Computed values

optB88-vdW//r2SCAN+rVV10 gives the reaction Ru(EtCp)* + H2 → RuH* + EtCpH on amorphous Si3N4 with 4.3 NH2 and 4.3 NH per nm², carrying the product of N-H* + Ru(EtCp)2 → N-Ru(EtCp)* + EtCpH (1.16 nm² cell) (remark: not checked against measurements; its edge-sharing tetrahedra may be unusually reactive; one patch of a glass that a learned potential made; the precursor's own reaction is doubtful; the slab has a lower form) a barrier height measured from the adsorbed state of 0.86 eV, a transition-state energy relative to the separated reactants of 0.75 eV, a ΔE, separated reactants → separated products of 3.23 eV and a reaction energy from the separated reactants to the separated products, with the surface annealed of 2.58 eV.
ωB97M-V/SMD//B3LYP-D4 predicts that the aqueous cleavage of the Si-C bond of Si(OH)3-CH2SiH3 (a cluster model of SiC or SiCO) by HF (1 further explicit water, etchant at 1 mol/L, dissociative path) (remark: this method missed its lab check) has a Gibbs energy change ΔG for forming the prereaction complex from the separated reactants at 25 °C of 22.0 kJ mol⁻¹, a Gibbs energy of the first transition state relative to the separated reactants (Si-C breaks and 2 H transfers, 25 °C) of 164.6 kJ/mol, a Gibbs energy of the reaction intermediate referenced to the infinitely separated reactants (after bond scission, with no group in its place, 25 °C) of 126.3 kJ mol⁻¹, a Gibbs energy at 25 °C of the 2nd TS (Si–F bond formation, 2 hydrogen transfers) minus that of the separated reactants of 150.7 kJ mol⁻¹ and a ΔG of the product complex vs. separated reactants (25 °C) of -80.7 kJ mol⁻¹.
PBEsol ΔSCF on r2SCAN geometries predicts that sodium at an interstitial site in alpha-quartz silicon(IV) oxide (charge +1, atom: Si with 4 O at 1.59 to 1.64 Å, 2.9 Å from the defect) (remark: such values missed their lab check; the frozen core may make Si's shifts 10 to 20% too large) has a Si 2p XPS chemical shift relative to the defect-free host of 1.09 eV.
a collision-limit estimate on PBE0-D3(BJ) with Lindemann falloff gives the gas-phase reaction cyclo[CH(CH(CH3)2)CH2CH2CH(CH3)CH2CH2] → cyclo[CH(CH3)CH2CH2CH(CHCH3)CH2CH2] + CH3 (remark: not checked against measurements) a log10 of the upper-bound rate coefficient in s⁻¹ (300 °C, 100 Pa N2 buffer gas) of -11.3.
optB88-vdW//rev-vdW-DF2 predicts that the step Ru(OH)* + H* ⟶ H2O* + Ru* on the Ru(10-15) slab (remark: this method puts whole depositions too far uphill) has a reaction energy at infinite separation of the adsorbed species of 0.74 eV.
r²SCAN predicts that a Zn atom (bonded to 4 O; 3.46 Å from the defect) at an O vacancy holding one H (charge -1; as H on metal; the missing O was bonded to 4 Zn; nearest metals Zn at 1.4 Å, Zn at 1.6 Å, Zn at 1.8 Å, Zn at 2.2 Å and Zn at 3.6 Å) in amorphous Ga-Zn oxide (Ga:Zn = 1:5) (remark: such values missed their lab check; a learned potential made the glass; metals trap two of the electrons, and in HSE06 such forms are almost never as stable as charge +1) has an electric quadrupole interaction constant C_Q(⁶⁷Zn) of -15.0 MHz and a η_Q of 0.62.
PBEsol gives an isolated Mn adatom on Ta(110) (remark: the same calculation in r2SCAN+rVV10 missed its lab check on metal adatoms) an E_ads (vs. isolated atom, negative = bound) of -3.849 eV.
DD-r2SCAN gives osmium replacing gallium in alpha-gallium mononitride (net spin 2 μB at charge +3 and 1 μB at charge +2) (remark: such barriers missed their lab check, and real ones can be far lower) a classical activation energy for hole capture at charge +2, from the CC diagram of 0.00 eV and a Marcus barrier for hole capture in charge state +2 of 0.00 eV.